Calculated properties

A C atom (in C9H17N2O3Ti; bonded to H, 2 C and Ti) of the adsorbed product of the step O-Ti(C5H5)(NMe2)2* + O3 → O-Ti(NMe2)2(C5H5O3)* (earlier: TiCp(NMe2)3 binds at O-H and loses NMe2 as HNMe2) on α-cristobalite SiO$_{2}$(101) surface with 4.9 single silanol groups per nm² (coverage 0.61 per nm²) was studied in HSE06 ΔSCF on r2SCAN+rVV10 geometries (remark: its lab check passed, but had no case like this; the product may have lower forms), where its C 1s binding energy (referenced to the vacuum level of the adsorbate-free surface, calibrated to one measured line) equals 289.54 eV.
A C atom (in a molecule with no bond to the surface; bonded to O and 2 C) of intact adsorbed acetone on Si(100)-(2×1), with one OH and one H on each dimer, and every OH on the same side of the row (coverage 0.85 per nm²) was studied in r2SCAN ΔSCF on r2SCAN+rVV10 geometries (remark: the surface is metastable, as it has a lower form; at best metastable, as a reacted form is lower; less sure, as electrons probably drifted into a level that the hole pulls down; a charge-transfer final state, so the main line may lie higher), where its C 1s binding energy (referenced to the vacuum level of the adsorbate-free surface, calibrated to one measured line) equals 291.78 eV.
A C atom (in C2H5N; bonded to 2 H and N, and to Rh of the surface) of the adsorbed product of the step NMe2* → MeN=CH2* + H* (earlier: NMe2 is adsorbed alone) on uncovered (111) face of rhodium (coverage 1.01 per nm²) was studied in r2SCAN ΔSCF on r2SCAN+rVV10 geometries (remark: its lab check passed, but had no case like this; the product may have lower forms), where its C 1s binding energy (referenced to the Fermi level, calibrated to one measured line) equals 284.01 eV.
Within HSE06 ΔSCF on r2SCAN+rVV10 geometries, a C atom (in C4F5; bonded to 2 C and F; C-C 1.33 to 1.43 Å, C-F 1.36 Å) of reacted hexafluorobutadiene (split into F (on Hf) and C4F5 (on O)) on hydroxyl-terminated monoclinic HfO$_{2}$ ($\bar{1}$11) (terminal OH: 2.3 nm⁻², bridging OH: 2.3 nm⁻², H$_{2}$O: 2.3 nm⁻²) (coverage 0.76 per nm²) (remark: its lab check passed, but had no case like this; other products may be lower) is found to have a C 1s binding energy (referenced to the vacuum level of the adsorbate-free surface, calibrated to one measured line) of 292.38 eV.
A C atom (in a molecule with no bond to the surface; bonded to H, 2 C and Mo; one of 12 alike) of intact adsorbed Mo(C6H6)2 on a-Al$_{2}$O$_{3}$ (7.2 OH/nm²) (coverage 0.90 per nm²) was studied in HSE06 ΔSCF on r2SCAN+rVV10 geometries (remark: its lab check passed, but had no case like this; one small patch, and a learned potential made the glass; the surface is metastable, as it has a lower form), where its C 1s binding energy (referenced to the vacuum level of the adsorbate-free surface, calibrated to one measured line) equals 289.30 eV.
Within r2SCAN ΔSCF on r2SCAN+rVV10 geometries, a C atom (bonded to H and C, and to Si of the surface) of intact adsorbed dicobalt hexacarbonyl tert-butylacetylene on bare β-Si$_{3}$N$_{4}$ (0001) surface (coverage 0.67 per nm²) (remark: its lab check passed, but had no case like this; the surface is metastable, as it has a lower form; partly dissociated, with a bond stretched by over 18%; at best metastable, as a reacted form is lower; a bond of the surface opens) is found to have a C 1s binding energy (referenced to the vacuum level of the adsorbate-free surface, calibrated to one measured line) of 287.81 eV.
A C atom (bonded to 3 H and Al) of intact adsorbed AlMe2Cl on bare monoclinic ZrO2(-111) (coverage 0.75 per nm²) was studied in PBEsol ΔSCF on r2SCAN+rVV10 geometries (remark: its lab check passed, but had no case like this), where its C 1s binding energy (referenced to the vacuum level of the adsorbate-free surface, calibrated to one measured line) equals 288.40 eV.
A C atom (bonded to 3 H and N; one of 2 alike) of intact adsorbed SiMe3(NMe2) on pristine bixbyite-type In$_{2}$O$_{3}$(111) (coverage 0.56 per nm²) was studied in r2SCAN ΔSCF on r2SCAN+rVV10 geometries (remark: its lab check passed, but had no case like this), where its C 1s binding energy (referenced to the vacuum level of the adsorbate-free surface, calibrated to one measured line) equals 291.44 eV.
A C atom (in C2H3O; bonded to O and C, and to 3 Ti of the surface) of reacted acetic acid (split into C2H3O (on Ti) and OH (on Ti)) on bare Ti(0001) (coverage 0.84 per nm²) was studied in RPBE ΔSCF on r2SCAN+rVV10 geometries (remark: its lab check passed, but had no case like this; other products may be lower), where its C 1s binding energy (referenced to the Fermi level, calibrated to one measured line) equals 284.42 eV.
Within PBEsol ΔSCF on r2SCAN+rVV10 geometries, a C atom (in CH3In; bonded to 3 H and In) of reacted InMe3 (split into CH3In (on C and Si), CH3 (on Si) and CH3 (on C)) on bare 4H-SiC(11$\bar{2}$0) (coverage 0.93 per nm²) (remark: its lab check passed, but had no case like this; other products may be lower) is found to have a C 1s binding energy (referenced to the vacuum level of the adsorbate-free surface, calibrated to one measured line) of 288.94 eV and a XPS chemical shift of C 1s from the substrate component of 0.83 eV.
Within r2SCAN ΔSCF on r2SCAN+rVV10 geometries, a C atom (bonded to 3 H and Si) of intact adsorbed SiMeCl3 on Ir(111), with a quarter layer of O in fcc hollows (2×2) (coverage 0.98 per nm²) (remark: its lab check passed, but had no case like this; at best metastable, as a reacted form is lower) is found to have a C 1s binding energy (referenced to the Fermi level, calibrated to one measured line) of 284.34 eV.
Within HSE06 ΔSCF on r2SCAN+rVV10 geometries, a C atom (bonded to 2 F and 2 C; one of 4 alike) of intact adsorbed octafluorocyclobutane on bare AlN(10-10) (coverage 1.08 per nm²) (remark: its lab check passed, but had no case like this; less sure, as electrons probably drifted into a level that the hole pulls down) is found to have a C 1s binding energy (referenced to the vacuum level of the adsorbate-free surface, calibrated to one measured line) of 296.72 eV.
A C atom (in C8H13Pt; bonded to 3 H and Pt; C-Pt 2.06 Å) of reacted Pt(MeCp)Me3 (split into C8H13Pt (on Ge and Si) and CH3 (on Si)) on bare Si0.5Ge0.5(100), with buckled dimers (p(2×2)) (coverage 0.82 per nm²) was studied in r2SCAN ΔSCF on r2SCAN+rVV10 geometries (remark: its lab check passed, but had no case like this; one random arrangement of the alloy; other products may be lower), where its C 1s binding energy (referenced to the vacuum level of the adsorbate-free surface, calibrated to one measured line) equals 289.07 eV.
A C atom (in C9H24N3Zr; bonded to 2 H, N and C; one of 3 alike) of the adsorbed product of the step O-H* + Zr(NEtMe)4 → O-Zr(NEtMe)3* + HNEtMe on hydroxylated (0001) surface of hexagonal La$_{2}$O$_{3}$ with 10.0 OH groups per nm² (coverage 0.83 per nm²) was studied in HSE06 ΔSCF on r2SCAN+rVV10 geometries (remark: its lab check passed, but had no case like this; one of several forms of this termination; the surface is metastable, as it has a lower form; the product may have lower forms; a little less sure, as it converged slowly), where its C 1s binding energy (referenced to the vacuum level of the adsorbate-free surface, calibrated to one measured line) equals 289.48 eV.
Within PBEsol ΔSCF on r2SCAN+rVV10 geometries, a C atom (in C2H5; bonded to 2 H and C, and to 3 Ta of the surface) of reacted EtSH (split into C2H5 (on Ta), S (on Ta) and H (on Ta)) on bare θ-TaN(0001), ending in Ta (coverage 1.12 per nm²) (remark: its lab check passed, but had no case like this; the surface is metastable, as it has a lower form; other products may be lower) is found to have a C 1s binding energy (referenced to the Fermi level, calibrated to one measured line) of 284.88 eV.
Within r2SCAN ΔSCF on r2SCAN+rVV10 geometries, a C atom (in C5HF6O2; bonded to O and 2 C; one of 2 alike) of reacted hexafluoroacetylacetone (enol) (split into C5HF6O2 (on Zn) and H (on O)) on fluorinated wurtzite-phase ZnO(10$\bar{1}$0) carrying 11.9 F/nm² (coverage 0.75 per nm²) (remark: its lab check passed, but had no case like this; the surface is metastable, as it has a lower form; other products may be lower; less sure, as electrons probably drifted into a level that the hole pulls down) is found to have a C 1s binding energy (referenced to the vacuum level of the adsorbate-free surface, calibrated to one measured line) of 293.64 eV.